According to HSE06 on r2SCAN geometries, a Ga atom (neighbours O at 1.78, 1.80 and 1.83 Å; nearest metal Ga at 2.77 Å; 1.9 Å from the defect) with the most spin in its sphere at an O vacancy (charge +1; the missing O was bonded to 2 Ga and 1 Zn; nearest metals Ga at 1.9 Å, Ga at 1.9 Å, Zn at 2.6 Å, Ga at 3.1 Å and Ga at 3.3 Å) in Ga-Zn-O in the amorphous phase (Ga:Zn at. ratio 5:1) (remark: not checked against measurements; a learned potential made the glass; this method's Ga and In couplings were 30 to 70% too small in two measured radicals; the isotropic part lacks core polarization; this form is never the stable one in HSE06) has an isotropic ⁶⁹Ga hyperfine coupling of 684 MHz, a principal ⁶⁹Ga hyperfine value (smallest in size) of 619 MHz, a principal ⁶⁹Ga hyperfine value (middle in size) of 622 MHz and a principal ⁶⁹Ga hyperfine value (largest in size) of 809 MHz.
At the HSE06 on r2SCAN geometries level, a Ga atom (neighbours O at 1.82, 1.82, 1.89 and 1.92 Å; nearest metal Ga at 2.87 Å; 3.89 Å from the defect) at an O vacancy (charge +1; the missing O was bonded to 3 Ga; nearest metals Ga at 1.9 Å, Ga at 2.0 Å, Ga at 2.2 Å, Ga at 3.1 Å and Ga at 3.3 Å) in amorphous form of Ga₂O₃ (remark: not checked against measurements; a learned potential made the glass; this method's Ga and In couplings were 30 to 70% too small in two measured radicals; the isotropic part lacks core polarization; this form is never the stable one in HSE06) shows an isotropic ⁶⁹Ga hyperfine coupling of 61.8 MHz, a principal ⁶⁹Ga hyperfine value (smallest in size) of 59.6 MHz, a principal ⁶⁹Ga hyperfine value (middle in size) of 60.0 MHz and a principal ⁶⁹Ga hyperfine value (largest in size) of 66.0 MHz.
According to r2SCAN meta-GGA, a Ga atom (neighbours O at 1.80, 1.85, 1.91 and 1.92 Å; nearest metal Zn at 2.81 Å; 4.33 Å from the defect) at an O vacancy (charge +1; the missing O was bonded to 3 In; nearest metals In at 2.0 Å, In at 2.3 Å, In at 2.4 Å, Ga at 3.3 Å and Ga at 3.7 Å) in amorphous InGaZnO4 of low density (4.75 g/cm³) (remark: not checked against measurements; a learned potential made the glass; this method's Ga and In couplings were 30 to 70% too small in two measured radicals; the isotropic part lacks core polarization; this form is never the stable one in HSE06) has an isotropic ⁶⁹Ga hyperfine coupling of 91.0 MHz, a principal ⁶⁹Ga hyperfine value (smallest in size) of 85.0 MHz, a principal ⁶⁹Ga hyperfine value (middle in size) of 85.0 MHz and a principal ⁶⁹Ga hyperfine value (largest in size) of 104 MHz.